Simulation summary

Task: estimate the r2SCAN+rVV10 result for HfO₂ in the tetragonal P42/nmc structure with Y replacing 6.25% of the cations, charge-balanced by vacancies on 1.56% of the O sites (on a (111) polar-phase template at -3% epitaxial strain, in its own energetically favored orientation, one Hf₃₀Y₂O₆₃ quasirandom configuration) (remark: not checked against measurements; the tetragonal cell is distorted, and is tetragonal only on average).
Answer: mean electronic dielectric constant 4.55

Task: estimate the r2SCAN+rVV10 result for tellurium-doped HfO₂ in the polar Pca2_1 phase, Te on 12.5% of cation sites (fully relaxed, single Hf₂₈Te₄O₆₄ SQS).
Answer: effective coordination number of Te 4.7, mean bond length around Te 2.070 Å, effective coordination number of Hf 6.8, mean bond length around Hf 2.135 Å, effective coordination number of O 3.3 and mean bond length around O 2.128 Å